Computed values

* O vacancy with 2 N replacing 2 neighboring O near the a-SiO2/a-InGaZnO4 interface (model 2), 3.2 angstroms inside the InGaZnO4 (amorphous) from interface 1: DFT-HSE06 (remark: one site in one model; one charge is only metastable; involves a charge at which two N have bonded as N2 or its anion; the defect moves or rebonds away from this site; a nearby site is lower; a lower state of another sort isn't counted; includes a wider rearrangement of the stack; an unsure charge correction; this method missed its lab check) +6/+5 trap level above the valence band edge of amorphous InGaZnO4 4.05 eV